First-principles data

We ran r2SCAN molecular dynamics on one impact of a neutral 35 eV Ar atom on Mo(110)-(2×1)-O, 0.5 ML O in threefold hollow sites (θ_in = 0°, aimed 0.1 Å from the topmost atom, here O, along a line 0.10 Å from O 1.1 Å above the top and 1.65 Å from Mo in the top level, surface at 0 K, depth below the host's top atom, negative if above) (remark: one trajectory, not a mean) and found that its increase in potential energy at t = 73.2 fs is 18.30 eV, its increase in potential energy at t = 91.4 fs is 19.08 eV, its increase in potential energy at t = 109.5 fs is 23.82 eV, its increase in potential energy at t = 127.5 fs is 23.26 eV, its increase in potential energy at t = 169.4 fs is 18.20 eV and its increase in potential energy at t = 336.1 fs is 15.73 eV.